Simulation summary

With rev-vdW-DF2, we obtain for the band of the Si-Cl stretch of Cl bonded to Si (one mode per cell) at the reacting site after the step O-H* + SiMe3Cl → O-SiMe2Cl* + CH4 on α-cristobalite SiO2(101) with 4.9 single silanols per nm² (1.6 nm² cell) (remark: the product may have lower forms) a mean length of the stretching bonds of 2.127 Å. Calculations on the band of the O-H stretch of weakly hydrogen-bonded OH bonded to Ga and W (one mode per cell) at the reacting site before the step O-H* + O-WF5* → (O)2WF4* + HF (earlier: WF6 binds at O-H and loses F as HF) on amorphous InGaZnO₄ slab bearing 6.9 OH per square nanometer of surface (1.2 nm² per periodic cell) with rev-vdW-DF2 (remark: one small patch, and a learned potential made the glass) yield a mean length of the stretching bonds of 0.982 Å.